Simulation summary

crystal; symmetry; case; method; remark; result
ruthenium monosilicide; Pm-3m; random vacancies on the Ru sublattice, 2.8 per 100 lattice sites, or 6% of the Ru sites; DFT-PBEsol; -; "minimum interatomic distance r_min for Ru-Ru pairs 2.86 Å; minimum interatomic distance r_min for Ru-Si pairs 2.43 Å; minimum interatomic distance r_min for Si-Si pairs 2.63 Å"
B2 osmium monosilicide; -; -; TASK; not checked against measurements; "combined area of the spin-up and spin-down Fermi surfaces 16.7 Å⁻²; ⟨v_F⟩ 13.4 ×10⁵ m/s; g(E_F), electronic density of states per atom at the Fermi level 0.106 states/(eV atom)"
Nb5Ga4; P63/mcm; r2SCAN structure; LAK; -; "specific Sharvin conductance, (0001) plane 0.297 ×10¹⁵ S/m²; specific Sharvin conductance, (10-10) plane 0.262 ×10¹⁵ S/m²; specific Sharvin conductance, (11-20) plane 0.262 ×10¹⁵ S/m²; specific Sharvin conductance, (10-11) plane 0.294 ×10¹⁵ S/m²"
gaseous WCl5(C2H4); -; name: pentachloro(ethylene)tungsten; ωB97M-V without VV10//ωB97X-D3(BJ); -; μ_tot 3.35 D
gas-phase dissociative electron attachment e⁻ + Ru(allyl)I(CO) → Ru(allyl)I⁻ + CO; -; -; ωB97M-V//ωB97X-D3(BJ); "not checked against measurements; far from the other functionals"; thermochemical threshold E_th(0 K) -0.13 eV
gas-phase oxidative addition Rh(C2H4)(acac) + SiH2Cl2 → Rh(SiH2Cl)(C2H4)(acac)Cl; -; acac: acetylacetonate; ωB97M-V//ωB97X-D3(BJ); "this method missed its lab check on transition metals' reaction enthalpies; the bond is only partly broken in the product"; "molar reaction enthalpy Δ_rH at T = 298 K -117.5 kJ/mol; Gibbs free energy of reaction at 100 °C and 1 bar -48.4 kJ/mol; Gibbs free energy of reaction at 200 °C and 1 bar -29.4 kJ/mol; Gibbs free energy of reaction at 300 °C and 1 bar -10.6 kJ/mol; Gibbs free energy of reaction at 400 °C and 1 bar 8.1 kJ/mol"
V_O defect in amorphous In-Ga-Zn oxide, In/Ga/Zn = 4/2/3; -; 168-atom sample no. 4; HSE06 + transition-state theory with r2SCAN prefactors; "a learned potential made the glass; not checked against measurements"; "defect diffusivity at 100 °C in charge state +2, as log10(D in cm²/s) -18.6; defect diffusivity at 200 °C in charge state +2, as log10(D in cm²/s) -15.2; defect diffusivity at 300 °C in charge state +2, as log10(D in cm²/s) -12.9; defect diffusivity at 400 °C in charge state +2, as log10(D in cm²/s) -11.3"
clean TiO2-terminated (001) surface of tetragonal SrTiO3; -; "etch step *TiF + HF(g) → *TiF-F + H (on 1 O) (HF splitting its H-F bond; once the site has reacted with 1 HF), 1.21 nm² cell"; r2SCAN+rVV10; a surface atom is also pulled from its site; bond length of the newly formed Ti–F bond in the product state 1.84 Å
uncovered (0001) face of ruthenium; -; N atom (bonded to N, and to 3 Ru of the surface) of intact adsorbed N2O, coverage 0.99 per nm²; r2SCAN on r2SCAN+rVV10 geometries; at best metastable, as a reacted form is lower; "N Bader charge (ground state) -0.60 e; atoms-in-molecules (AIM) charge on N with the core vacancy present and its charge counted -0.74 e; adsorbate Bader electron gain in the core-hole state (overstates charge transfer) 0.96"
aqueous cleavage of the Si-O bond of Si(CH=CH2)(OH)2-OSiH3 (a cluster model of a low-k film or a silane's monolayer) by acid hydrolysis with H3O⁺; -; 3 further explicit waters, etchant at 1 mol/L, an alternative to the lowest path found, direct path with no adduct; LC-ωPBE-D3(BJ)/SMD//B3LYP-D4; "this method missed its lab check; probably too high, as the hydronium must stay beside the bond"; ΔG‡(25 °C, largest rise from reactants or any earlier minimum) 102.3 kJ/mol
amorphous Ga-Zn-O with Ga:Zn = 1:5; -; "Zn atom (neighbours O at 1.92, 1.96, 1.97 and 1.99 Å; nearest metal Zn at 2.90 Å), defect-free, quenched sample 1"; r2SCAN ΔSCF; "not checked against measurements; a learned potential made the glass"; zinc 2p core-level binding energy minus its mean value in the film without defects -0.09 eV
CH3CH* → CH3* + CH* on the Si-terminated HfSi(210) surface (b < c < a); -; -; r2SCAN+rVV10//rev-vdW-DF2; not checked against measurements; reaction energy relative to isolated adsorbed species, without coadsorbate interactions 0.54 eV
OsAl; Pm-3m; Al antisite on the Os site; RPBE + dilute-defect thermodynamics; "not checked against measurements; uses lower magnetic states in which it wasn't relaxed"; "apparent activation energy of defect formation at 300 °C in the perfectly stoichiometric compound 1.03 eV; apparent activation energy of defect formation at 300 °C for a 0.2 at.% Al excess 0.00 eV; apparent activation energy of defect formation at 300 °C for a 0.2 at.% Os excess 2.05 eV"
amorphous InGaZnO_x (In/Ga/Zn molar ratio 1/1/4); -; Zn atom (bonded to 4 O at 1.92 to 2.06 Å), defect-free, quenched sample 4; DFT-r2SCAN; "such values missed their lab check; a learned potential made the glass"; "⁶⁷Zn quadrupole coupling constant (C_Q) -19.4 MHz; asymmetry parameter of the nuclear quadrupole interaction 0.18"
clean (110) facet of W; -; "reaction SiH2(NEt2)2 → SiH(NEt2)2* + H* (SiH2(NEt2)2 = bis(diethylamino)silane) at a full inhibitor layer of aniline (bound by aniline → C6H6N* + ½ H2; 2.0 per nm²), less one molecule per cell,, 1.48 nm² cell, gas at 10 Pa"; transition-state theory on optB88-vdW//r2SCAN+rVV10; "not checked against measurements; assumes that the H is carried off; with estimated vibrations"; "log10(r_net / s⁻¹) per site at 150 °C, competing reactions neglected 4.3; log10(r_net / s⁻¹) per site at 250 °C, competing reactions neglected 4.2; log10(r_net / s⁻¹) per site at 350 °C, competing reactions neglected 4.2"
4H-SiC; P63mc; vacancy of C next to a vacancy of C, 4H polytype, charge -1, spin 1/2, on the quasi-cubic site of C and the quasi-cubic site of C, about C1 symmetry, nucleus: C with 4 Si at 1.87 to 1.89 Å, 4.83 Å from the atom with the most spin; DD-PBE0 on HSE06 geometries; -; "isotropic ¹³C hyperfine coupling constant 24.5 MHz; dipolar ¹³C hyperfine coupling constant T (A∥ = a_iso + 2T) 3.66 MHz; spin density integrated over the atom's Voronoi cell 0.041 electrons"
isolated slab with 8 metal-atom layers built from bulk ferroelectric Pca21 ZrO2 in the (011) orientation; -; polar axis c, 1×2 cell, with 1 × (OH⁻ added on the positive face and H⁺ added on the negative face) per 76 Å² cell; one-shot HSE06 on r2SCAN+rVV10 orbitals and geometries; "not checked against measurements; includes the effect of the field from its faces' net charge"; "surface excess energy per unit area relative to the parent crystal and gaseous H2O at 0 K, averaged over both sides 1.229 J m⁻²; energy measured from the monoclinic (P21/c) bulk and a reservoir of free H2O at 0 K 425.2 meV per cation"
amorphous HfO2 surface with an OH density of 6.7 nm⁻²; -; "reaction O-[C4H12NSi]* + MoCl5 → O-MoCl4* + [C4H12NSi]Cl at a full inhibitor layer of bis(dimethylamino)dimethylsilane (bound by SiMe2(NMe2)2 + H* → SiC4H12N* + C2H7N; 1.7 per nm²), 1.19 nm² cell, gas at 10 Pa"; transition-state theory on optB88-vdW//r2SCAN+rVV10; "not checked against measurements; an unconfirmed saddle; one patch of a glass that a learned potential made; other bonds change too; with estimated vibrations"; log10 of the rate constant from the adsorbed state in s⁻¹ at 400 °C 6.4
amorphous InGaZnO_x (In/Ga/Zn molar ratio 1/2/1); -; "In atom (bonded to 6 O; 3.21 Å from the defect) at interstitial H (charge -1; as H on metal; nearest metals In at 1.8 Å, In at 2.6 Å, In at 3.2 Å, In at 3.4 Å and Ga at 3.4 Å)"; DFT-r2SCAN; "such values missed their lab check, which had only other elements; a learned potential made the glass; usually not the lowest form at this charge; the sign means little, as η is near 1"; "quadrupole coupling constant C_Q of ¹¹⁵In -185 MHz; asymmetry parameter of the nuclear quadrupole interaction 1"
c-boron arsenide; -; Si substituting for B, charge +1, no free-carrier scattering; PBEsol (partly with r2SCAN force constants) + T-matrix and Boltzmann transport; the same calculation in r2SCAN missed its lab check on dopants that give free carriers; "lattice contribution to the thermal conductivity at 300 K with 1 × 10¹⁷ defects per cm³ 1240 W m⁻¹ K⁻¹; phonon thermal conductivity at 300 K and a defect density of 1 × 10¹⁸ cm⁻³ 1160 W m⁻¹ K⁻¹; κ_ph (T = 300 K, n_def = 1 × 10¹⁹ cm⁻³) 748 W m⁻¹ K⁻¹; κ_L at 300 K with 1 × 10²⁰ defects/cm³ 281 W m⁻¹ K⁻¹; lattice thermal conductivity (LTC) with 1 × 10^21 defects/cm^3 at T = 300 K 103 W m⁻¹ K⁻¹"
a-InGaZnO4 (cooling rate 3 K/ps); -; "O atom (neighbours Ga at 1.81 Å (which has 3 O), Zn at 1.96 Å (4 O), In at 2.19 Å (6 O); 3.05 Å from the defect) at an O vacancy (charge +1; the missing O was bonded to 2 Ga and 1 Zn; nearest metals Ga at 1.8 Å, Zn at 2.0 Å, Ga at 2.6 Å, Ga at 3.0 Å and Zn at 3.5 Å)"; LAK on r2SCAN geometries; "a learned potential made the glass; this form is never the stable one in HSE06"; "integrated s spin density within the atom's PAW sphere 0.007 electrons; α minus β p-electron population in the atom's PAW sphere 0.072 electrons"
amorphous Al2O3 surface with an OH density of 7.2 nm⁻²; -; "H2 adsorbed on a full inhibitor layer of benzotriazole (bound by benzotriazole + OH* → C6H4N3* + H2O; 3.6 per nm²), 1.11 nm² cell, gas at 10 Pa"; transition-state theory on HSE06-D3(BJ)//r2SCAN+rVV10; "r2SCAN+rVV10 missed its lab check on layers' densities and losses; includes a surface proton's move; one patch of a glass that a learned potential made; the slab has a lower form"; log10 of the equilibrium site occupancy (fraction of sites) by the intact molecule at 250 °C, neglecting reactions -8.0
gas-phase dissociation AlCl2(OPh) → AlCl(OPh) + Cl; -; -; ωB97M-V//ωB97X-D3(BJ); not checked against measurements; 0 K bond dissociation energy 5.09 eV
reaction Sc(Me-amd)Cp2(g) + 23/4 [AlH(CH3)2]2(g) → Al3Sc(s) + 12/5 AlCp(g) + 61/10 Al(CH3)3(g) + 2 HCN(g) + 59/10 H2(g) + 47/10 CH4(g); -; Me-amd: N,N'-dimethylacetamidinate; RPBE//rev-vdW-DF2; this method missed its lab check, putting depositions too far uphill; "reaction energy from total electronic energies 6.68 eV; reaction free energy at 200 °C with each gas at 1 bar -3.23 eV; reaction free energy at 300 °C with each gas at 1 bar -5.10 eV; reaction free energy at 400 °C with each gas at 1 bar -6.97 eV"
NH2-terminated α-cristobalite SiO2(101) (4.9 NH2/nm²); -; "band of the rock of CH2 bonded to C and N (mixed with the rock of CH3 bonded to C; the lower in wavenumber of 2 such; one mode per cell) at the reacting site after the step N-H* + Hf(NEtMe)4 → N-Hf(NEtMe)3* + HNEtMe, 1.6 nm² cell"; r2SCAN+rVV10; "such values missed their lab check in r2SCAN+rVV10; one of several forms of this termination; the product may have lower forms"; "vibrational frequency in the harmonic approximation 808 cm⁻¹; harmonic wavenumber with deuterium substituted for hydrogen 592 cm⁻¹"
Ge–Sn oxidation reaction between HO2⁻ and the Ge(OH)3–SnH3 molecular cluster model of GeSn in aqueous solution; -; 3 further explicit waters, etchant at 1 mol/L, multistep oxidation; LC-ωPBE-D3(BJ)/SMD//B3LYP-D4; this method missed its lab check; "ΔG‡(25 °C, largest rise from reactants or any earlier minimum) 86.1 kJ/mol; log10 of the pseudo-first-order Eyring rate constant per bond in s⁻¹ at 25 °C and 1 mol/L etchant -2.3"
amorphous Si3N4, surface groups: 4.3 NH2/nm² + 4.3 NH/nm²; -; "reaction N-H* + Ru(EtCp)2 → N-Ru(EtCp)* + EtCpH (Ru(EtCp)2 = bis(ethylcyclopentadienyl)ruthenium) at a full inhibitor layer of butylamine (bound by BuNH2 → C4H11N*; 1.7 per nm²), 1.16 nm² cell, gas at 10 Pa"; transition-state theory on optB88-vdW//r2SCAN+rVV10; "not checked against measurements; its edge-sharing tetrahedra may be unusually reactive; one patch of a glass that a learned potential made; the slab has a lower form; with estimated vibrations"; "Arrhenius desorption energy E_des of the gaseous product, T = 250 °C 0.99 eV; log10 of the rate coefficient for desorption of the gaseous product in s⁻¹ at 250 °C 8.9"
gas-phase dissociation AlH2(NHtBu)⁺ → AlH(NHtBu) + H⁺; -; -; ωB97M-V//ωB97X-D3(BJ); not checked against measurements; dissociation energy at 0 K 8.84 eV
perovskite polymorph of CaTiO3; -; (110) film at +2% biaxial strain, space group Pna21, pseudocubic axes a ≤ b; DFT (LDA); the same calculation in PBEsol on the r2SCAN+rVV10 structure missed its lab check; "optical relative permittivity parallel to a 6.29; electronic dielectric constant ε_∞ along b 6.29; high-frequency dielectric constant along c 6.03"
gas-phase reaction AuMe3(PMe3) → AuMe3 + PMe3; -; -; a collision-limit estimate on CCSD(T)//PBE0-D3(BJ); not checked against measurements; "log10 of an upper bound on the high-pressure rate constant in s⁻¹ at 200 °C 0.0; log10 of an upper bound on the high-pressure rate constant in s⁻¹ at 300 °C 3.3; log10 of an upper bound on the high-pressure rate constant in s⁻¹ at 400 °C 5.5"
an isolated pair of neutral Na and Tl atoms; -; lowest electronic state found, classical scattering by the repulsive part of the potential, by centre-of-mass energy; scalar-relativistic PBE0; not checked against measurements; "cross section for momentum transfer at an energy of 100 eV 3.94 Å²; cross section for momentum transfer at an energy of 300 eV 2.37 Å²; cross section for momentum transfer at an energy of 1000 eV 1.20 Å²; cross section for momentum transfer at an energy of 3000 eV 0.599 Å²"
gas-phase reaction Ca(thd)2 → Ca(thd) + thd; -; thd: 2,2,6,6-tetramethyl-3,5-heptanedionato; ωB97M(2)//PBE0-D3(BJ); not checked against measurements; bond dissociation enthalpy (BDE) at 298 K 515.7 kJ/mol